DFT results

Task: estimate the ωB97M-V//ωB97X-D3(BJ) result for the gas-phase dissociation TaF3Cl2⁺ → TaF3Cl + Cl⁺ (remark: not checked against measurements).
Answer: fragmentation energy at 0 K 6.15 eV

Q: What does ωB97M-V//ωB97X-D3(BJ) give for the gas-phase dissociation TiCl(OMe)⁻ → Ti(OMe) + Cl⁻ (remark: not checked against measurements; a ground state's spin is unsure)?
A: The fragmentation energy at 0 K is 2.64 eV.

Task: estimate the ωB97M-V//ωB97X-D3(BJ) result for the gas-phase dissociation GeH2(NMe3)⁺ → GeH(NMe3)⁺ + H (remark: not checked against measurements).
Answer: fragmentation energy at 0 K 1.97 eV

Q: What does ωB97M-V//ωB97X-D3(BJ) give for the gas-phase dissociation nPrCHO⁺ → CH3CH2CH2CO⁺ + H (parent molecule: butanal) (remark: not checked against measurements)?
A: The fragmentation energy at 0 K is 0.64 eV.

Q: What does ωB97M-V//ωB97X-D3(BJ) give for the gas-phase dissociation SiH2F(NsBu2)⁺ → SiH2F⁺ + NsBu2 (remark: not checked against measurements)?
A: The fragmentation energy at 0 K is 4.19 eV.

Task: estimate the ωB97M-V//ωB97X-D3(BJ) result for the gas-phase dissociation MgCl(OtBu)⁺ → Mg(OtBu) + Cl⁺ (remark: not checked against measurements).
Answer: fragmentation energy at 0 K 8.88 eV

Q: What does ωB97M-V//ωB97X-D3(BJ) give for MoOF2⁻(g) → MoF2(g) + O⁻(g) (remark: not checked against measurements)?
A: The fragmentation energy at 0 K is 6.90 eV.

Task: estimate the ωB97M-V//ωB97X-D3(BJ) result for the IrCl + OH⁺ product channel in the gas-phase dissociation of IrCl(OH)⁺ (remark: not checked against measurements; a ground state's spin is unsure; spin-contaminated).
Answer: fragmentation energy at 0 K 7.25 eV